VCr5W2 (#5) by SevenNet-l3i5 (machine-learned potential) → shear modulus (Hill average) 62.89 GPa, Young's modulus (Hill average) 174.2 GPa, highest zone-centre vibration of the computed cell 297.9 cm⁻¹, energy of mixing from V3W and Cr3W in the Immm structure -19.51 meV/atom, Poisson's ratio (Hill average) 0.385, longitudinal speed of sound in a polycrystal 5.546 km/s
Ir4CuAlGa2 (Amm2) by r2SCAN+SOC → density of states within about 0.4 eV of the Fermi level 0.376 states/eV per atom
Ba3SiO5 (#140), Cs-for-Ba substitution (Cs_Ba) (8-fold site), 1 in 12 by PBEsol+SOC (remark: doubtful: the moment doesn't fit the electron count, so bands are partly filled on this k-mesh) → net spin moment of the cell 0.773 μB, largest spin moment on one atom 0.264 μB, largest orbital moment on one atom, in size 0.007 μB
AgCrTiS4 (#10), Cd-for-Ag substitution (Cd_Ag) (site 1 of 2), 1 in 4 by r2SCAN (remark: doubtful: the moment doesn't fit the electron count, so bands are partly filled on this k-mesh) → net spin moment of the cell 11.62 μB, largest spin moment on one atom 2.852 μB
MnFe8Pt2Pd (Pm), neutral Mn-on-Fe antisite (site 2 of 5), 24-atom cell by PBEsol (remark: not the ground state) → mean outward shift of the defect site's first shell of neighbours 0.006 Å
HfNb2Sn (#11), (100)-oriented surface, 4.2 Å film by HSE06 (remark: doubtful: it includes the strain energy of another functional's geometry) → surface energy 2.06 J/m²
ordered GeS0.25Se0.75 (#36), isolated sheet, 2 layers by HSE06 (remark: doubtful) → electron affinity 3.37 eV
Sc4ZrRh5 (#123), Hf-for-Zr substitution (Hf_Zr), 1 in 4 by PBEsol → density of states within about 0.4 eV of the Fermi level 0.567 states/eV per atom
MnFe3PtPd (#25), (110)-oriented surface, 6.4 Å film by PBEsol → surface energy 2.48 J/m²
Pb4SnS4Te (#160), (11-20)-oriented surface, 8.5 Å film by WC (remark: doubtful: the cells may differ in a second way, such as a distortion that only some of them made, so their differences needn't come from the stated change) → electron affinity 3.33 eV
ordered Cd0.8Hg0.2Se0.4Te0.6 (#160), (010)-oriented surface, 9.0 Å film by PBEsol → surface energy 0.24 J/m²
Zr2NiZn3, (10-10)-oriented film, about 9 Å thick (on the ordered crystal's own axes), with Li for the outermost Zn by BEEF-vdW → density of states within about 0.2 eV of the Fermi level 0.815 states/eV per atom, spin polarisation near the Fermi level -0.35 %, largest spin moment on one atom 0.457 μB
VFeCo4B8 (#12) by PBEsol → density of states within about 0.4 eV of the Fermi level 0.435 states/eV per atom, spin polarisation near the Fermi level 4.39 %, largest spin moment on one atom 1.531 μB, energy of mixing from FeCo2B4 and VCo2B4 in the Immm structure 8.304 meV/atom
Ca5Pb3 (P63/mcm) by HSE06 (remark: doubtful: it includes the strain energy of another functional's geometry) → formation energy -0.60 eV per atom
RuCoNi (#107) by HSE03 (remark: doubtful) → net magnetic moment 1.46 μB per atom
Sr3IrN3 (#176), neutral missing Sr atom (v_Sr), 28-atom cell by r2SCAN → density of states within about 0.4 eV of the Fermi level 0.608 states/eV per atom
NaBeAs (#194), neutral missing As atom (v_As), 54-atom cell, from the pure elements by vdW-DF2 (remark: doubtful: it includes the strain energy of another functional's geometry) → formation energy 4.57 eV
PdAg (#187), (11-20)-oriented surface, 8.4 Å film by optB88-vdW (remark: doubtful: it includes the strain energy of another functional's geometry) → surface energy 1.49 J/m²
Mo8Cr (#139) by HSEsol → density of states within about 0.2 eV of the Fermi level 0.441 states/eV per atom
MgMoF6 (#163), vanadium-for-Mo substitution, 1 in 6 by PBEsol (remark: doubtful: two programs disagree under PBEsol) → spin polarisation near the Fermi level 99.98 %, net spin moment of the cell 11 μB
YRu6P4 (#187), neutral antisite P on the Ru sublattice (P_Ru) (11-fold site), 33-atom cell by r2SCAN → mean outward shift of the defect site's first shell of neighbours -0.050 Å, largest shift of a host atom 0.387 Å
Fe7Pt3Ni2 (#10), neutral missing Fe atom (v_Fe) (site 2 of 5), 24-atom cell by PBEsol → density of states within about 0.4 eV of the Fermi level 0.977 states/eV per atom, spin polarisation near the Fermi level -33.76 %, net spin moment of the cell 39.93 μB, largest spin moment on one atom 2.870 μB
ordered In0.75Ga0.25As (#115), neutral missing As atom (v_As) (site 4 of 5), 32-atom cell, from the pure elements by PET-OMat-S (machine-learned potential) → formation energy 1.94 eV
HfZr2MoN4 (#156), C-for-N substitution (C_N) (next to 3 Hf and 3 Mo), 1 in 16 by GAM → density of states within about 0.4 eV of the Fermi level 0.513 states/eV per atom